Computed values

r2SCAN gives LuV31C31H in C2/m, no. 12 a shear modulus of elasticity of 206 GPa and an elastic modulus (E) of 501 GPa.
r2SCAN gives LaP5 in P21/m a volume per atom of 21.9 Å³ per atom.
r2SCAN predicts that HfP2S6 in R3, no. 146 has a bulk modulus of 15 GPa.
r2SCAN gives Mo2VTlK4O12 in P-3, no. 147 (element: Li) a mean lithium binding energy at interstitial sites of 2.85 eV, an average Li insertion potential vs. Li metal of 2.85 V, a volumetric swelling on lithium uptake of -0.6 %, a number of Li atoms inserted per formula unit of 0.5 and an energy above competing phases after full Li insertion of 49 meV/atom.
r²SCAN+rVV10 gives MoBi31As16SeS31 in Pm, no. 6 a shear modulus of elasticity of 22 GPa and an elastic modulus (E) of 55 GPa.
an optimally tuned hybrid (PBE-based) predicts that Al5GaO9 in P3c1, no. 158 has an optimally tuned αSR of 34.1 % and a Wannier function spread (tuning orbital) of 0.84 Å².
HSE06 gives SnSb2Te4 in R-3m, no. 166 a computed minimum direct energy gap of 0.31 eV.
r2SCAN gives a Sc2ON(100) slab in Fd-3m, no. 227 a surface formation energy of 1.39 J/m2.
r2SCAN gives AuMn2V in P4/mmm, no. 123 a maximum on-site magnetic moment of 3.76 μB, a saturation magnetic polarisation Js of 0.00 T and an unsigned degree of spin polarisation at EF of 0.00 %.
r2SCAN gives Rh7AsP3 in I4/mmm, no. 139 a magnetic moment per atom of 0.00 Bohr magnetons per atom.
r2SCAN gives Ra2GeO4 in C2/m a shear modulus of elasticity of 25 GPa and an elastic modulus (E) of 66 GPa.
HSE06 predicts that Mg9Sr2K16NF35 in Imm2, no. 44 has a computed band-gap energy of 3.17 eV.